{"formula": "CuNi2Hf3", "sg": "P4/mmm, tetragonal", "xc": "HSE06", "density of states within about 0.2 eV of the Fermi energy [states/eV per atom]": 0.693, "arithmetic mean of the Voigt and Reuss shear moduli [GPa]": 43.76, "Hill-averaged Young's modulus [GPa]": 119.4, "elastic tensor component C11 [GPa]": 216.8, "elastic tensor component C12 [GPa]": 115.6, "elastic tensor component C13 [GPa]": 111.4}
{"formula": "CrB-type tantalum monoboride", "case": "+1.6% biaxial strain parallel to (001)", "xc": "GGA-PBEsol", "density of states within about 0.2 eV of the Fermi energy [states/eV per atom]": 0.227, "average band velocity magnitude at EF [10⁵ m/s]": 6.339, "total energy per atom referenced to zero strain [meV atom⁻¹]": 10.56, "⟨σ∥⟩ (tension positive) [GPa]": 9.216}
{"formula": "NiRu2Mo", "sg": "P4/mmm, tetragonal", "xc": "r2SCAN+rVV10", "density of states within about 0.2 eV of the Fermi energy [states/eV per atom]": 0.597, "average band velocity magnitude at EF [10⁵ m/s]": 4.986}
{"formula": "In2CdSr3", "sg": "P4/mmm, tetragonal", "xc": "r2SCAN+D4", "density of states within about 0.2 eV of the Fermi energy [states/eV per atom]": 0.581}
{"formula": "NiRh5", "sg": "P4/mmm, tetragonal", "case": "at p = 4 GPa", "xc": "WC", "density of states within about 0.2 eV of the Fermi energy [states/eV per atom]": 1.436}
{"formula": "ZnCu2Ti", "sg": "F-43m, cubic", "xc": "GGA-PBEsol", "density of states within about 0.2 eV of the Fermi energy [states/eV per atom]": 0.423, "average band velocity magnitude at EF [10⁵ m/s]": 3.857, "arithmetic mean of the Voigt and Reuss shear moduli [GPa]": 52.71, "Hill-averaged Young's modulus [GPa]": 141.3, "elastic tensor component C11 [GPa]": 170.0, "elastic tensor component C12 [GPa]": 135.9}
{"formula": "Zn2AgY", "sg": "Fm-3m, cubic", "xc": "HSE06", "density of states within about 0.2 eV of the Fermi energy [states/eV per atom]": 0.326, "average band velocity magnitude at EF [10⁵ m/s]": 7.124}
{"formula": "Mn3Nb2Ti", "sg": "P4/mmm, tetragonal", "case": "+1% uniaxial strain parallel to [100]", "xc": "r²SCAN", "density of states within about 0.2 eV of the Fermi energy [states/eV per atom]": 0.524, "degree of spin polarisation around EF [%]": -47.78, "largest local spin magnetic moment μ_spin [Bohr magnetons]": 0.562, "total energy per atom referenced to zero strain [meV atom⁻¹]": 1.445, "uniaxial tensile stress (negative in compression) [GPa]": 3.402}
{"formula": "MoTa2ZrB4", "sg": "Pmm2, orthorhombic", "xc": "TPSS", "density of states within about 0.2 eV of the Fermi energy [states/eV per atom]": 0.212}
{"formula": "LiPdP", "sg": "F-43m", "xc": "HSE06", "density of states within about 0.2 eV of the Fermi energy [states/eV per atom]": 0.425, "average band velocity magnitude at EF [10⁵ m/s]": 8.851}
{"formula": "PbFe3Sb2", "sg": "P-6m2, hexagonal", "xc": "HSE06", "density of states within about 0.2 eV of the Fermi energy [states/eV per atom]": 0.389, "degree of spin polarisation around EF [%]": -15.54, "largest local spin magnetic moment μ_spin [Bohr magnetons]": 3.223}
{"formula": "Al2B", "sg": "P-3m1", "xc": "r²SCAN", "density of states within about 0.2 eV of the Fermi energy [states/eV per atom]": 0.249}
{"formula": "GaInZrY", "sg": "F-43m, cubic", "xc": "LDA", "density of states within about 0.2 eV of the Fermi energy [states/eV per atom]": 1.195, "average band velocity magnitude at EF [10⁵ m/s]": 2.996}
{"formula": "ZnAuLaAs2", "sg": "P3m1, trigonal", "xc": "r2SCAN+D3(BJ)-ATM", "density of states within about 0.2 eV of the Fermi energy [states/eV per atom]": 0.043}
{"formula": "LaCoGa5", "sg": "P4/mmm", "xc": "GGA-PBEsol", "density of states within about 0.2 eV of the Fermi energy [states/eV per atom]": 0.334, "arithmetic mean of the Voigt and Reuss shear moduli [GPa]": 56.31, "Hill-averaged Young's modulus [GPa]": 139.5, "elastic tensor component C11 [GPa]": 171.5, "elastic tensor component C12 [GPa]": 43.53, "elastic tensor component C13 [GPa]": 49.92}
{"formula": "PdCu4Sb", "sg": "F-43m", "case": "at 12 GPa", "xc": "r2SCAN+rVV10", "density of states within about 0.2 eV of the Fermi energy [states/eV per atom]": 0.362}
{"formula": "Y3CuSi2Al3", "sg": "P-62m, hexagonal", "case": "fixed Y3CuGa2Al3 cell", "xc": "BLYP", "density of states within about 0.2 eV of the Fermi energy [states/eV per atom]": 0.506}
{"formula": "InAgPt2", "sg": "P4/mmm, tetragonal", "xc": "GGA-PBEsol", "density of states within about 0.2 eV of the Fermi energy [states/eV per atom]": 0.235, "average band velocity magnitude at EF [10⁵ m/s]": 5.918, "arithmetic mean of the Voigt and Reuss shear moduli [GPa]": 63.22, "Hill-averaged Young's modulus [GPa]": 170.3, "elastic tensor component C11 [GPa]": 245.1, "elastic tensor component C12 [GPa]": 143.1}
{"formula": "MnIrTe4", "sg": "P2/m, monoclinic", "xc": "r2SCAN+rVV10", "density of states within about 0.2 eV of the Fermi energy [states/eV per atom]": 0.423, "degree of spin polarisation around EF [%]": 3.72, "largest local spin magnetic moment μ_spin [Bohr magnetons]": 3.690}
{"formula": "SnAuCa2", "sg": "P4/mmm, tetragonal", "xc": "OFR2", "density of states within about 0.2 eV of the Fermi energy [states/eV per atom]": 0.425}
{"formula": "HfNbN", "sg": "Pmn21", "xc": "LDA", "density of states within about 0.2 eV of the Fermi energy [states/eV per atom]": 0.332}
{"formula": "CuPtY2", "sg": "P4/mmm, tetragonal", "xc": "LDA", "density of states within about 0.2 eV of the Fermi energy [states/eV per atom]": 0.648, "average band velocity magnitude at EF [10⁵ m/s]": 5.768}
{"formula": "CoSrF6", "sg": "R-3m, rhombohedral", "case": "+2.25% strain along [1-100], no Poisson relaxation", "xc": "GGA-PBEsol", "density of states within about 0.2 eV of the Fermi energy [states/eV per atom]": 0.790, "degree of spin polarisation around EF [%]": -99.97, "largest local spin magnetic moment μ_spin [Bohr magnetons]": 0.738}
{"formula": "TaGeSi", "sg": "C2/c", "xc": "GGA-PBEsol", "density of states within about 0.2 eV of the Fermi energy [states/eV per atom]": 0.359, "unscreened plasma energy averaged over polarisation directions [eV]": 4.303, "direction-averaged resistivity scaling figure of merit (ρ0λ) [10⁻¹⁶ Ω m²]": 15.78}
{"formula": "Rh3Sc2Ca", "sg": "P4/mmm, tetragonal", "case": "fixed CaSc2Pt3 cell", "xc": "HSE06", "density of states within about 0.2 eV of the Fermi energy [states/eV per atom]": 0.326}
{"formula": "HfTi3", "sg": "Amm2, orthorhombic", "xc": "OFR2", "density of states within about 0.2 eV of the Fermi energy [states/eV per atom]": 0.962, "average band velocity magnitude at EF [10⁵ m/s]": 2.737}
{"formula": "Mo2Hf2C3N", "sg": "Pmmm, orthorhombic", "xc": "LDA (VWN)", "density of states within about 0.2 eV of the Fermi energy [states/eV per atom]": 0.478}
{"formula": "Al5N2PAs2", "sg": "R3m", "xc": "HSE06", "density of states within about 0.2 eV of the Fermi energy [states/eV per atom]": 0.025}
{"formula": "LaZnSi", "sg": "P4/nmm", "case": "on the lattice of LaZnAl", "xc": "HISS", "density of states within about 0.2 eV of the Fermi energy [states/eV per atom]": 0.665}
{"formula": "RuHfK2O6", "sg": "Fm-3m, cubic", "xc": "SCAN", "remark": "doubtful: the run may have ended in a false, metastable or unconverged electronic or spin state", "density of states within about 0.2 eV of the Fermi energy [states/eV per atom]": 0.518, "largest local spin magnetic moment μ_spin [Bohr magnetons]": 0.002}
{"formula": "InPt3", "sg": "P6_3/mmc, hexagonal", "xc": "r2SCAN+SOC", "density of states within about 0.2 eV of the Fermi energy [states/eV per atom]": 0.778, "relative total energy (Pm-3m phase taken as zero) [meV atom⁻¹]": 53.74}
{"formula": "rock-salt scandium monoselenide", "case": "+2% biaxial strain parallel to (001)", "xc": "WC", "density of states within about 0.2 eV of the Fermi energy [states/eV per atom]": 0.669, "average band velocity magnitude at EF [10⁵ m/s]": 6.054}